Computed values

Formula	Symmetry	Case	Theory	Remark	Surface energy σ [J/m2]
NaGeN	R3m	(11-26)-oriented surface	r2SCAN+rVV10	may be polar	1.17
Zn2Re2O9	C2/m	(010)-oriented surface	r2SCAN	-	0.16
WRe	P4/nmm	(114)-oriented surface	PBEsol	-	3.49
ruthenium tetraphosphide	P41212	(100)-oriented surface	r2SCAN	-	1.43
HfVN3	P63/mmc	(0001) surface	r2SCAN	perhaps lowered by a distortion	1.05
YMnCu4	F-43m	(100)-oriented surface	r2SCAN	-	1.53
Al3BS6	P21/c	(110) surface	r2SCAN	perhaps lowered by a distortion	0.44
Rh8ZnGeSi2	Pm	(013)-oriented surface	r2SCAN	-	1.94